Computed values

r²SCAN predicts that PbAlBa₂S₆ (P4/mmm) has a density of states N(E) averaged over approximately E_F ± 0.2 eV of 0.645 states/eV per atom.

PBEsol gives Pt6PbAl (P4/mmm) a density of states N(E) averaged over approximately E_F ± 0.2 eV of 0.518 states/eV per atom, a polycrystalline shear modulus in the Voigt-Reuss-Hill approximation of 70.33 GPa, a modulus of elasticity (Hill average) of 190.9 GPa, a single-crystal elastic constant C11 of 297.9 GPa, a single-crystal elastic constant C12 of 197.1 GPa and a single-crystal elastic constant C13 of 177.7 GPa.

MS-PBEl predicts that D0a Pt₃Nb (+1% biaxial strain in the (001) plane, other dimensions held) has a density of states N(E) averaged over approximately E_F ± 0.2 eV of 0.610 states/eV per atom.

MS2 predicts that AuPd3 (Cmmm) (at 4.5 GPa) has a density of states N(E) averaged over approximately E_F ± 0.2 eV of 1.413 states/eV per atom and a mean carrier speed at the Fermi energy of 2.849 10⁵ m/s.

PBEsol+SOC gives Fe₄USi₄ (I4/m) (+3.6% biaxial strain in the (001) plane, other dimensions held) (remark: not the ground state) a density of states N(E) averaged over approximately E_F ± 0.2 eV of 1.314 states/eV per atom, a highest spin magnetic moment among all atomic sites of 1.674 μ_B and a maximum absolute local orbital moment of 1.977 μ_B.

LDA gives AlZnNiSc (F4̄3m) a density of states N(E) averaged over approximately E_F ± 0.2 eV of 0.466 states/eV per atom and a mean carrier speed at the Fermi energy of 4.384 10⁵ m/s.

r²SCAN gives TaScP₂ (P4/mmm) (on the lattice of ScZrP2) a density of states N(E) averaged over approximately E_F ± 0.2 eV of 0.540 states/eV per atom and a mean carrier speed at the Fermi energy of 6.462 10⁵ m/s.

HSE06 gives Al₃Cu₂Pd (P4/mmm) (+0.8% biaxial strain in the (001) plane) a density of states N(E) averaged over approximately E_F ± 0.2 eV of 0.178 states/eV per atom.

PBEsol gives In₂AgNi₂Pd₃ (R3m) a density of states N(E) averaged over approximately E_F ± 0.2 eV of 0.572 states/eV per atom.

LAK predicts that delta-SnAu (P6₃/mmc) (+1.5% uniaxial strain along [0001]) has a density of states N(E) averaged over approximately E_F ± 0.2 eV of 0.341 states/eV per atom, a mean carrier speed at the Fermi energy of 11.80 10⁵ m/s and a tension-positive uniaxial stress of 0.967 GPa.

BEEF-vdW predicts that CuMoZr₆ (Pmmm) has a density of states N(E) averaged over approximately E_F ± 0.2 eV of 1.114 states/eV per atom.

PBEsol gives InHf₃O (Cmcm) a density of states N(E) averaged over approximately E_F ± 0.2 eV of 0.465 states/eV per atom.

PBEsol gives Al₂NiCo₃ (Cm) (+1.6% biaxial strain in the (100) plane) a density of states N(E) averaged over approximately E_F ± 0.2 eV of 1.077 states/eV per atom, a near-E_F spin polarization of -38.01 %, a highest spin magnetic moment among all atomic sites of 1.142 μ_B, a strain energy E_s of 0.857 meV per atom and a mean in-plane normal stress in the tension-positive convention of 0.745 GPa.

r²SCAN gives Al₄AgIrSc₂ (Amm2) (-1.5% biaxial strain in the (010) plane) a density of states N(E) averaged over approximately E_F ± 0.2 eV of 0.426 states/eV per atom, a strain energy E_s of 4.927 meV per atom and a mean in-plane normal stress in the tension-positive convention of -2.958 GPa.

LDA gives Si₅CSn₄ (R3m) (at 6 GPa) a density of states N(E) averaged over approximately E_F ± 0.2 eV of 0.095 states/eV per atom.

r²SCAN predicts that Co₆MnTi (P4/mmm) (+0.5% biaxial strain in the (001) plane) (remark: doubtful) has a density of states N(E) averaged over approximately E_F ± 0.2 eV of 0.694 states/eV per atom, a near-E_F spin polarization of -58.27 % and a highest spin magnetic moment among all atomic sites of 3.340 μ_B.

HSE06 gives Sn₂Ni₃CoY₄ (Cm) (-1.5% biaxial strain in the (010) plane, other dimensions held) a density of states N(E) averaged over approximately E_F ± 0.2 eV of 0.405 states/eV per atom, a strain energy E_s of 6.212 meV per atom and a mean in-plane normal stress in the tension-positive convention of -3.480 GPa.

r²SCAN predicts that CsRbO₆ (Cmmm) has a density of states N(E) averaged over approximately E_F ± 0.2 eV of 1.540 states/eV per atom.

rVV10 gives ReV₂S₆ (Cm) (on the lattice of Ta2ReS6) a density of states N(E) averaged over approximately E_F ± 0.2 eV of 0.490 states/eV per atom, a polycrystalline shear modulus in the Voigt-Reuss-Hill approximation of 25.40 GPa, a modulus of elasticity (Hill average) of 60.87 GPa and a ν (Hill average) of 0.198.

v2-sregTM gives Nb₂CrCN₂ (I4/mmm) a density of states N(E) averaged over approximately E_F ± 0.2 eV of 0.408 states/eV per atom, a near-E_F spin polarization of 5.75 % and a highest spin magnetic moment among all atomic sites of 1.935 μ_B.

vdW-DF2 gives GaInTi₆N₂ (P4/mmm) (remark: doubtful: the average over energy may be far from the value at the Fermi level itself, and can even change the other way) a density of states N(E) averaged over approximately E_F ± 0.2 eV of 1.079 states/eV per atom.

LDA predicts that PbAgLu (P6₃mc) has a density of states N(E) averaged over approximately E_F ± 0.2 eV of 0.170 states/eV per atom.

vdW-DF3-opt1 gives hexagonal ditungsten trinitride (at 6 GPa) a density of states N(E) averaged over approximately E_F ± 0.2 eV of 0.392 states/eV per atom.

PBEsol predicts that AlCo₃Rh₃Ta (Amm2) (+0.75% shear strain between [001] and [010]) has a density of states N(E) averaged over approximately E_F ± 0.2 eV of 0.943 states/eV per atom, a strain energy E_s of 0.258 meV per atom and a shear stress of 0.869 GPa.

PBEsol predicts that Cu3AsS4 (P-43m) has a density of states N(E) averaged over approximately E_F ± 0.2 eV of 0.312 states/eV per atom.

r2SCAN+rVV10 gives Fe₂LuSrO₅ (P4/mmm) a density of states N(E) averaged over approximately E_F ± 0.2 eV of 0.236 states/eV per atom, a near-E_F spin polarization of -61.07 % and a highest spin magnetic moment among all atomic sites of 3.612 μ_B.

MS-B86bl gives PtRhFe (I4mm) (+1.2% shear strain between [001] and [100]) (remark: not the ground state) a density of states N(E) averaged over approximately E_F ± 0.2 eV of 1.218 states/eV per atom, a mean carrier speed at the Fermi energy of 3.429 10⁵ m/s, a near-E_F spin polarization of 14.50 %, a highest spin magnetic moment among all atomic sites of 3.064 μ_B, a strain energy E_s of 0.657 meV per atom and a shear stress of 1.363 GPa.

HSE06 predicts that WMoHfN₃ (Imm2) (at 7.5 GPa) has a density of states N(E) averaged over approximately E_F ± 0.2 eV of 0.356 states/eV per atom.

mBEEF gives FeW₂B₂ (P4/mbm) a density of states N(E) averaged over approximately E_F ± 0.2 eV of 0.401 states/eV per atom, a near-E_F spin polarization of -17.18 % and a highest spin magnetic moment among all atomic sites of 1.867 μ_B.

LDA predicts that BiSn₃Cu₄Ba₂ (P4̄m2) (+2% biaxial strain in the (100) plane) (remark: doubtful) has a density of states N(E) averaged over approximately E_F ± 0.2 eV of 0.539 states/eV per atom.

HSE06 predicts that ZnSbAs (P3m1) (-1.5% biaxial strain in the (0001) plane) has a density of states N(E) averaged over approximately E_F ± 0.2 eV of 0.301 states/eV per atom and a mean carrier speed at the Fermi energy of 10.30 10⁵ m/s.

PBEsol gives WCo2Zn (P4/mmm) (-0.8% biaxial strain in the (001) plane) a density of states N(E) averaged over approximately E_F ± 0.2 eV of 0.716 states/eV per atom, a mean carrier speed at the Fermi energy of 4.011 10⁵ m/s, a strain energy E_s of 1.590 meV per atom and a mean in-plane normal stress in the tension-positive convention of -2.502 GPa.